r2SCAN run on Sb₈Te₉ [R3̄m], (011̄5) surface plane (remark: perhaps lowered by a distortion) finished: surface energy = 0.26 J/m2
r2SCAN run on ordered Hf₁.₅Zr₀.₅C [R3̄m], (0001) surface plane finished: surface energy = 1.79 J/m2
r²SCAN+U+rVV10 run on CaCu₂O₄ [I4₁/amd], (103) surface plane finished: surface energy = 0.68 J/m2
r²SCAN+rVV10 run on GeRb₃Se₃ [C2/c], (111̄) surface plane (remark: may be polar) finished: surface energy = 0.41 J/m2